Calculated properties

With r2SCAN+U, we obtain for tetragonal barium actinium iron oxide BaAcFeO4 (space group I4mm, No. 107) a mean electron mass of 10.00 electron masses.
With r2SCAN+U, we obtain for Sr4MnSn3O12 (space group Im-3m) a mean electron mass of 2.70 electron masses.